atomic fluorine on Rh(100), most favorable site, 1.7 F atoms nm⁻² by BEEF-vdW on rescaled rev-vdW-DF2 geometries (remark: the same calculation in rev-vdW-DF2 missed its lab check on pure metals) → E_ads(F) with μ_F = E(HF, g) − ½ E(H2, g), negative if exothermic -0.17 eV